HSE06 + one-dimensional multiphonon theory run on wurtzite GaN [P6_3mc, no. 186], iridium at an interstitial site, net spin moment: 1 μB for charge +2, 0 μB for charge +1 (remark: one charge is never the lowest (negative U); other routes probably dominate; such values missed their lab check badly, and real capture can be far faster) finished: electron capture cross-section σ_n at 300 K via direct multiphonon emission, defect charge q = +2 before capture = 1.7e-23 cm², electron capture cross-section σ_n at 150 K via direct multiphonon emission, defect charge q = +2 before capture = 2.1e-24 cm², electron capture cross-section σ_n at 450 K via direct multiphonon emission, defect charge q = +2 before capture = 2.1e-22 cm², electron capture coefficient C_n at 300 K by direct multiphonon capture, initial charge state +2 = 4.4e-16 cm³/s, E_σ for electron capture near 300 K, initial charge state q = +2 = 0.13 eV
HISS + one-dimensional multiphonon theory with HSE06 coupling run on ZnGaInO4 [P2/m, no. 10], silver replacing gallium, ordered-cation model, N↑ − N↓ equivalent to 1 μB at q = +1 and 0 μB at q = 0 (remark: other routes probably dominate; such values missed their lab check badly, and real capture can be far faster) finished: electron capture cross-section σ_n at 300 K via direct multiphonon emission, defect charge q = +1 before capture = 2e-22 cm², hole capture cross section by direct multiphonon emission at 300 K for the defect in charge state 0 = 5.4e-17 cm²
r²SCAN + one-dimensional multiphonon theory with HSE06 coupling run on monoclinic HfO2 [P21/c], Ta on Hf's site, net spin 0 μB at charge +1 and 1 μB at charge 0 (remark: from an extrapolated curve; near or past the s-wave limit, so it only shows fast capture; such values missed their lab check badly, and real capture can be far faster) finished: electron capture cross-section σ_n at 300 K via direct multiphonon emission, defect charge q = +1 before capture = 2.5e-13 cm²
HISS + one-dimensional multiphonon theory with HSE06 coupling run on beta-Si3N4, hydrogen–carbon complex (H(i)–C(Si)), net spin moment: 0 μB for charge +1, 1 μB for charge 0 (remark: one charge is never the lowest (negative U); one vibration describes it poorly; other routes probably dominate; such values missed their lab check badly, and real capture can be far faster) finished: electron capture cross-section σ_n at 300 K via direct multiphonon emission, defect charge q = +1 before capture = 3e-23 cm²
HSE06 + one-dimensional multiphonon theory run on c-Si, beryllium substitutional, net spin moment: 1 μB for charge -1, 0 μB for charge -2 (remark: other routes probably dominate; such values missed their lab check badly, and real capture can be far faster) finished: electron capture cross-section σ_n at 300 K via direct multiphonon emission, defect charge q = -1 before capture = 6.9e-22 cm², electron capture cross-section σ_n at 150 K via direct multiphonon emission, defect charge q = -1 before capture = 8e-24 cm², electron capture cross-section σ_n at 450 K via direct multiphonon emission, defect charge q = -1 before capture = 1.1e-20 cm², electron capture coefficient C_n at 300 K by direct multiphonon capture, initial charge state -1 = 1.4e-14 cm³/s, E_σ for electron capture near 300 K, initial charge state q = -1 = 0.18 eV
HISS + one-dimensional multiphonon theory with HSE06 coupling run on beta-Ga2O3 [C2/m], C on O's site, on the O site with 3 Ga neighbours at a mean 1.87 Å, net spin 1 μB at charge +1 and 0 μB at charge 0 (remark: one charge is never the lowest (negative U); the host also self-traps holes; from an extrapolated curve; depends on where the coupling is taken; such values missed their lab check badly, and real capture can be far faster) finished: hole capture cross section by direct multiphonon emission at 300 K for the defect in charge state 0 = 2e-18 cm²
HISS + one-dimensional multiphonon theory with HSE06 coupling run on monoclinic ZrO2 [P21/c], interstitial F, net spin 1 μB at charge 0 and 0 μB at charge -1, in a metastable form at charge -1 (remark: the host also self-traps holes; from an extrapolated curve; near or past the s-wave limit, so it only shows fast capture; such values missed their lab check badly, and real capture can be far faster) finished: hole capture cross section by direct multiphonon emission at 300 K for the defect in charge state -1 = 3.8e-15 cm²
HSE06 + one-dimensional multiphonon theory run on α-quartz SiO2 [P3_221, no. 154], hydrogen–hafnium complex (H(i)–Hf(Si)), total magnetization (μB): 1 for q = 0, 0 for q = -1, metastable minimum for q = -1 (remark: one charge is never the lowest (negative U); one vibration describes it poorly; from an extrapolated curve; other routes probably dominate; depends on where the coupling is taken; such values missed their lab check badly, and real capture can be far faster) finished: hole capture cross section by direct multiphonon emission at 300 K for the defect in charge state -1 = 2.1e-22 cm², hole capture cross section by direct multiphonon emission at 150 K for the defect in charge state -1 = 6.9e-23 cm², hole capture cross section by direct multiphonon emission at 450 K for the defect in charge state -1 = 8.7e-22 cm², hole capture coefficient C_p at 300 K by direct multiphonon capture, initial charge state -1 = 1.2e-15 cm³/s, local Arrhenius activation energy of the cross-section for capturing a hole at charge -1, near 300 K = 0.07 eV
HSE06 + one-dimensional multiphonon theory run on 4H-SiC, palladium replacing silicon, hexagonal Si site, spin moment 2 μB in charge state 0 and 3 μB in charge state -1 (remark: from an extrapolated curve; other routes probably dominate; such values missed their lab check badly, and real capture can be far faster) finished: hole capture cross section by direct multiphonon emission at 300 K for the defect in charge state -1 = 3e-20 cm², hole capture cross section by direct multiphonon emission at 150 K for the defect in charge state -1 = 3.6e-20 cm², hole capture cross section by direct multiphonon emission at 450 K for the defect in charge state -1 = 4.9e-20 cm², hole capture coefficient C_p at 300 K by direct multiphonon capture, initial charge state -1 = 2.7e-13 cm³/s, local Arrhenius activation energy of the cross-section for capturing a hole at charge -1, near 300 K = 0.01 eV
HSE06 + one-dimensional multiphonon theory run on cassiterite (SnO2), tungsten replacing tin, net spin moment: 0 μB for charge +2, 1 μB for charge +1 (remark: other routes probably dominate; such values missed their lab check badly, and real capture can be far faster) finished: hole capture cross section by direct multiphonon emission at 300 K for the defect in charge state +1 = 1.5e-24 cm², hole capture cross section by direct multiphonon emission at 450 K for the defect in charge state +1 = 1.9e-23 cm², hole capture coefficient C_p at 300 K by direct multiphonon capture, initial charge state +1 = 1.5e-17 cm³/s
r²SCAN + one-dimensional multiphonon theory with HSE06 coupling run on α-Al2O3 [R-3c], Os on Al's site, net spin 1 μB at charge -4 and 2 μB at charge -5, in a metastable form at charge -4 (remark: one charge is never the lowest (negative U); the same atoms are lower as another defect; an unsure charge correction; the repulsion is overstated; such values missed their lab check badly, and real capture can be far faster) finished: electron capture cross-section σ_n at 300 K via direct multiphonon emission, defect charge q = -4 before capture = 6.9e-23 cm²